formula & space group & system & method & volume [Å³ per atom] \\
\hline
Y2HfGeO7 & Cm & at 7.5 GPa & PET-MAD-S 1.6 (machine-learned potential) & 11.7 \\
L10 FePd & - & at 1.5 GPa & DFT-PBEsol & 13.1 \\